{"compound": "H_i near the HfO₂/SiO₂/Si₀.₇₅Ge₀.₂₅(001) interface (Si₀.₇₅Ge₀.₂₅ strained to Si)", "system": "in the Si₀.₇₅Ge₀.₂₅ layer, 0.4 Å from its lower (001) boundary with SiO₂ (interface 4), +1 state bonded to 2 Si, -1 state to 1 Si", "method": "DFT-r2SCAN", "remark": "one site in one model; shallow levels aren't counted", "equilibrium charge state with EF = E_VBM of Si₀.₇₅Ge₀.₂₅ [e]": 1, "most stable defect charge when the Fermi energy is at the bottom of the Si₀.₇₅Ge₀.₂₅ conduction band [e]": -1}
{"compound": "missing silicon atom near the interface of pseudomorphic Si₀.₇₅Ge₀.₂₅ on Si(001)", "system": "d = 4.8 Å from interface 1 into Si₀.₇₅Ge₀.₂₅, NN: 4 Si", "method": "DFT-r2SCAN", "remark": "one site in one model; shallow levels aren't counted; a nearby site is lower; a lower state of another sort isn't counted; includes a wider rearrangement of the stack", "equilibrium charge state with EF = E_VBM of Si₀.₇₅Ge₀.₂₅ [e]": 0.00, "most stable defect charge when the Fermi energy is at the bottom of the Si₀.₇₅Ge₀.₂₅ conduction band [e]": -2}
{"compound": "a Si dangling bond (backed by three O) near the interface of nitrided SiO2 on Si0.75Ge0.25(110) strained to Si", "system": "6.1 Å into the amorphous SiO2 from interface 1", "method": "HISS", "remark": "one site in one model; shallow levels aren't counted", "equilibrium charge state with EF = E_VBM of Si₀.₇₅Ge₀.₂₅ [e]": 1, "most stable defect charge when the Fermi energy is at the bottom of the Si₀.₇₅Ge₀.₂₅ conduction band [e]": 0.00}